Simulation summary

Q: What does rev-vdW-DF2 give for an ordered monolayer of the thiol C11H24OS (R-SH → RS* + ½ H2, R = 11-hydroxyundecyl) on clean Co(0001) (5.44 molecules/nm², 2 per cell) (remark: not checked against measurements; uncertain by about 0.2 μB)?
A: The change in the ferromagnetic slab's spin moment on coating is -0.5 μB per molecule.